rev-vdW-DF2 predicts that Cu in place of one Si atom 2.6 Å below the Si/Ti-terminated Ti5Si3(0001) surface (remark: this method missed its lab check on pure metals) has a Cu_Si defect formation energy with chemical potentials from solid Cu and solid Si of 1.93 eV and a segregation energy relative to the equivalent site 5.1 Å below the surface (negative if this site is favored) of -0.19 eV. BEEF-vdW on rescaled rev-vdW-DF2 geometries gives substitutional Cu replacing one N atom in the outermost plane of the N-terminated ε-TaN(101̄1) surface (Cu relaxes off the site) (remark: the same calculation in rev-vdW-DF2 missed its lab check on pure metals; metastable, as the impurity lies lower away from the site) an E_sub(Cu_N), references solid Cu and gaseous NH₃ − 3/2 H₂ of 2.20 eV and a segregation energy relative to the equivalent site 4.8 Å below the surface (negative if this site is favored) of -4.30 eV.